With r²SCAN, we obtain for the Ca-Au-Ga compound Ca₃Au₂Ga₇ (space group R3̄m) a spectral reflectance R(λ) at 450 nm of 59 %, a spectral reflectance R(λ) at 550 nm of 67 %, a spectral reflectance R(λ) at 633 nm of 69 % and a spectral reflectance R(λ) at 650 nm of 68 %.
With r²SCAN, we obtain for LaCeVN4 (space group Cmcm) a spectral reflectance R(λ) at 450 nm of 38 %, a spectral reflectance R(λ) at 550 nm of 39 %, a spectral reflectance R(λ) at 633 nm of 40 % and a spectral reflectance R(λ) at 650 nm of 40 %.
Calculations on the Sc-Ag-Au-Zn compound Sc₄AgAu₂Zn (space group R3̄m) with r²SCAN yield a spectral reflectance R(λ) at 450 nm of 36 %, a spectral reflectance R(λ) at 550 nm of 33 %, a spectral reflectance R(λ) at 633 nm of 41 % and a spectral reflectance R(λ) at 650 nm of 43 %.
Calculations on the Sc-Zr-Ga compound Sc₂ZrGa₄ (space group I4/mmm) with r²SCAN yield a spectral reflectance R(λ) at 450 nm of 47 %, a spectral reflectance R(λ) at 550 nm of 43 %, a spectral reflectance R(λ) at 633 nm of 51 % and a spectral reflectance R(λ) at 650 nm of 51 %.
With r²SCAN, we obtain for the V-Mn-Rh compound V₂MnRh (space group P4/mmm) a spectral reflectance R(λ) at 450 nm of 51 %, a spectral reflectance R(λ) at 550 nm of 56 %, a spectral reflectance R(λ) at 633 nm of 57 % and a spectral reflectance R(λ) at 650 nm of 58 %.
With r²SCAN, we obtain for the Mg-In-Ga compound Mg₂In₅Ga (space group Cmcm) a spectral reflectance R(λ) at 450 nm of 87 %, a spectral reflectance R(λ) at 550 nm of 87 %, a spectral reflectance R(λ) at 633 nm of 86 % and a spectral reflectance R(λ) at 650 nm of 86 %.
Calculations on the Y-Sc-Al compound Y₄ScAl₂ (space group R3̄m) with r²SCAN yield a spectral reflectance R(λ) at 450 nm of 43 %, a spectral reflectance R(λ) at 550 nm of 45 %, a spectral reflectance R(λ) at 633 nm of 52 % and a spectral reflectance R(λ) at 650 nm of 53 %.
Calculations on V8N (space group P42/mnm) with r²SCAN yield a spectral reflectance R(λ) at 450 nm of 54 %, a spectral reflectance R(λ) at 550 nm of 53 %, a spectral reflectance R(λ) at 633 nm of 57 % and a spectral reflectance R(λ) at 650 nm of 58 %.
With r²SCAN, we obtain for the Sr-Rh-Cu compound SrRhCu₂ (space group R3m) a spectral reflectance R(λ) at 450 nm of 51 %, a spectral reflectance R(λ) at 550 nm of 51 %, a spectral reflectance R(λ) at 633 nm of 48 % and a spectral reflectance R(λ) at 650 nm of 47 %.
With r²SCAN, we obtain for ErIrGe (space group Pnma) a spectral reflectance R(λ) at 450 nm of 41 %, a spectral reflectance R(λ) at 550 nm of 42 %, a spectral reflectance R(λ) at 633 nm of 42 % and a spectral reflectance R(λ) at 650 nm of 43 %.
With r²SCAN, we obtain for the Ba-Au-In compound Ba₃Au₄In₄ (space group I4̄3m) a spectral reflectance R(λ) at 450 nm of 54 %, a spectral reflectance R(λ) at 550 nm of 53 %, a spectral reflectance R(λ) at 633 nm of 46 % and a spectral reflectance R(λ) at 650 nm of 46 %.
With r²SCAN, we obtain for the Au-Zn-In compound Au₃Zn₂In₂ (space group C2/m) a spectral reflectance R(λ) at 450 nm of 67 %, a spectral reflectance R(λ) at 550 nm of 73 %, a spectral reflectance R(λ) at 633 nm of 76 % and a spectral reflectance R(λ) at 650 nm of 76 %.
With r²SCAN, we obtain for the Hf-Rh-Ir-Al compound HfRhIrAl (space group I4̄m2) a spectral reflectance R(λ) at 450 nm of 41 %, a spectral reflectance R(λ) at 550 nm of 46 %, a spectral reflectance R(λ) at 633 nm of 56 % and a spectral reflectance R(λ) at 650 nm of 58 %.
With r²SCAN, we obtain for the Ag-Au compound Ag₃Au (space group Pmmm) a spectral reflectance R(λ) at 450 nm of 67 %, a spectral reflectance R(λ) at 550 nm of 92 %, a spectral reflectance R(λ) at 633 nm of 94 % and a spectral reflectance R(λ) at 650 nm of 94 %.
Calculations on the cobalt palladium phosphide CoPd₅P (space group P4/mmm) with r²SCAN yield a spectral reflectance R(λ) at 450 nm of 59 %, a spectral reflectance R(λ) at 550 nm of 58 %, a spectral reflectance R(λ) at 633 nm of 59 % and a spectral reflectance R(λ) at 650 nm of 60 %.
Calculations on Ca5La (space group P4/mmm) with r²SCAN yield a spectral reflectance R(λ) at 450 nm of 59 %, a spectral reflectance R(λ) at 550 nm of 68 %, a spectral reflectance R(λ) at 633 nm of 72 % and a spectral reflectance R(λ) at 650 nm of 72 %.
With r²SCAN, we obtain for the Ca-Ir-In-Sn compound Ca₃IrIn₃Sn₂ (space group P6̄2m) a spectral reflectance R(λ) at 450 nm of 45 %, a spectral reflectance R(λ) at 550 nm of 56 %, a spectral reflectance R(λ) at 633 nm of 55 % and a spectral reflectance R(λ) at 650 nm of 54 %.
Calculations on the Hf-V-Fe compound HfVFe₄ (space group F4̄3m) with r²SCAN yield a spectral reflectance R(λ) at 450 nm of 54 %, a spectral reflectance R(λ) at 550 nm of 66 %, a spectral reflectance R(λ) at 633 nm of 62 % and a spectral reflectance R(λ) at 650 nm of 63 %.
With r²SCAN, we obtain for the indium antimonide In₅Sb (space group P6̄2m) a spectral reflectance R(λ) at 450 nm of 88 %, a spectral reflectance R(λ) at 550 nm of 88 %, a spectral reflectance R(λ) at 633 nm of 88 % and a spectral reflectance R(λ) at 650 nm of 87 %.
Calculations on Zr4In (space group Imma) with r²SCAN yield a spectral reflectance R(λ) at 450 nm of 53 %, a spectral reflectance R(λ) at 550 nm of 54 %, a spectral reflectance R(λ) at 633 nm of 58 % and a spectral reflectance R(λ) at 650 nm of 57 %.
With r²SCAN, we obtain for the hafnium gallium sulfide Hf₅Ga₃S (space group P6₃/mcm) a spectral reflectance R(λ) at 450 nm of 46 %, a spectral reflectance R(λ) at 550 nm of 51 %, a spectral reflectance R(λ) at 633 nm of 53 % and a spectral reflectance R(λ) at 650 nm of 53 %.
Calculations on PtTe₂Br (space group C2/m) with r2SCAN+rVV10 yield a spectral reflectance R(λ) at 450 nm of 60 %, a spectral reflectance R(λ) at 550 nm of 51 %, a spectral reflectance R(λ) at 633 nm of 46 % and a spectral reflectance R(λ) at 650 nm of 45 %.
With r²SCAN, we obtain for Ba2Pd6AlSn (space group C2/m) a spectral reflectance R(λ) at 450 nm of 54 %, a spectral reflectance R(λ) at 550 nm of 52 %, a spectral reflectance R(λ) at 633 nm of 51 % and a spectral reflectance R(λ) at 650 nm of 50 %.
Calculations on the Ta-Nb-Ru compound TaNb₅Ru₆ (space group Cmmm) with r²SCAN yield a spectral reflectance R(λ) at 450 nm of 60 %, a spectral reflectance R(λ) at 550 nm of 54 %, a spectral reflectance R(λ) at 633 nm of 54 % and a spectral reflectance R(λ) at 650 nm of 54 %.